First-principles data

- Al adatom on a D0_22-structured Al3Ti(001) slab terminated by Al atoms, most stable bulk-truncated termination: PBEsol + transition-state theory with r2SCAN vibrations (remark: the same calculation in r2SCAN missed its lab check on pure metals' adatoms) log10 of the defect diffusion coefficient in cm²/s at 300 °C -8.4, log10(δD_s / cm³ s⁻¹) at 100 °C, stoichiometric crystal -27.5, log10(δD_s / cm³ s⁻¹) at 300 °C, stoichiometric crystal -21.4, log10(δD_s / cm³ s⁻¹) at 400 °C, stoichiometric crystal -19.7
- ScSi [Cmcm], interstitial Si: r2SCAN + transition-state theory with r2SCAN vibrations (remark: this method missed its lab check on diffusion in compounds) log₁₀ of the defect's own diffusivity parallel to c (cm²/s, not multiplied by defect concentration) at 300 °C -13.2
- cubic intermetallic Al2La [Fd-3m, cubic], Al–La vacancy pair: PBEsol + transition-state theory with r2SCAN vibrations (remark: the same calculation in r2SCAN missed its lab check on diffusion in compounds) log10 of the defect diffusion coefficient in cm²/s at 300 °C -9.6
- V_Si on Si-terminated C49-TiSi2(021), ideal bulk termination: PBEsol + transition-state theory with r2SCAN vibrations (remark: the same calculation in r2SCAN missed its lab check on pure metals' adatoms; another, rearranged cut of this plane is lower; this ideal face wouldn't be stable in equilibrium) log10 of the defect diffusion coefficient in cm²/s at 300 °C perpendicular to [100] -14.2, log10 of the surface mass-transport diffusivity δD (cm³/s) at 100 °C across [100], stoichiometric crystal -35.0, log10 of the surface mass-transport diffusivity δD (cm³/s) at 300 °C across [100], stoichiometric crystal -26.4, log10 of the surface mass-transport diffusivity δD (cm³/s) at 400 °C across [100], stoichiometric crystal -24.0
- copper adatom on the aluminum/copper-terminated (20-1) face of CuAl (C2/m), lowest-energy surface rearrangement found without enlarging the surface cell, lattice angle β = 125°: RPBE + transition-state theory with r2SCAN vibrations (remark: the same calculation in r2SCAN missed its lab check on pure metals' adatoms; this form of the face wouldn't be stable in equilibrium) log10 of the surface-defect hopping diffusivity in cm²/s at 300 °C, parallel to [0-10] -7.2, base-10 logarithm of the surface mass-transport coefficient δD in cm³ s⁻¹ in the [0-10] direction at 100 °C, stoichiometric material -23.5, base-10 logarithm of the surface mass-transport coefficient δD in cm³ s⁻¹ in the [0-10] direction at 300 °C, stoichiometric material -18.9, base-10 logarithm of the surface mass-transport coefficient δD in cm³ s⁻¹ in the [0-10] direction at 400 °C, stoichiometric material -17.6
- aluminum vacancy at the aluminum-terminated (101) face of Al3Hf in the D022 structure, most stable bulk-truncated termination: r2SCAN + transition-state theory with r2SCAN vibrations (remark: this method missed its lab check on pure metals' adatoms) log10 of the defect diffusion coefficient in cm²/s at 300 °C perpendicular to [010] -8.7, log10 of the surface mass-transport diffusivity δD (cm³/s) at 100 °C across [010], stoichiometric crystal -22.7, log10 of the surface mass-transport diffusivity δD (cm³/s) at 300 °C across [010], stoichiometric crystal -18.1, log10 of the surface mass-transport diffusivity δD (cm³/s) at 400 °C across [010], stoichiometric crystal -16.8
- the Ni vacancy on Si-terminated MnP-type NiSi(011), ideal cut, lowest-energy termination: r2SCAN + transition-state theory with r2SCAN vibrations (remark: this method missed its lab check on pure metals' adatoms; a lower path may exist) log10 of the surface-defect hopping diffusivity in cm²/s at 300 °C, parallel to [100] -11.8, base-10 logarithm of the surface mass-transport coefficient δD in cm³ s⁻¹ in the [100] direction at 100 °C, stoichiometric material -34.9, base-10 logarithm of the surface mass-transport coefficient δD in cm³ s⁻¹ in the [100] direction at 300 °C, stoichiometric material -25.3, base-10 logarithm of the surface mass-transport coefficient δD in cm³ s⁻¹ in the [100] direction at 400 °C, stoichiometric material -22.7
- the Zr adatom on Al-terminated D023 Al3Zr(110), ideal cut, lowest-energy termination: RPBE + transition-state theory with r2SCAN vibrations (remark: the same calculation in r2SCAN missed its lab check on pure metals' adatoms; its lowest form is Zr on Al's site plus Al adatom) log10 of the surface-defect hopping diffusivity in cm²/s at 300 °C, parallel to [-110] -11.5, base-10 logarithm of the surface mass-transport coefficient δD in cm³ s⁻¹ in the [-110] direction at 100 °C, stoichiometric material -42.8, base-10 logarithm of the surface mass-transport coefficient δD in cm³ s⁻¹ in the [-110] direction at 300 °C, stoichiometric material -31.3, base-10 logarithm of the surface mass-transport coefficient δD in cm³ s⁻¹ in the [-110] direction at 400 °C, stoichiometric material -28.1